When interstitial Tl in a-SiN:H with 20 at.% H (charge +3 e, most stable site in each amorphous cell, cell-averaged) is calculated with r2SCAN (remark: this method missed its lab check; the glass is a bond-switching model; the guest binds to a flaw of the glass in some cells), the nearest-neighbor distance of Tl is 2.72 angstrom.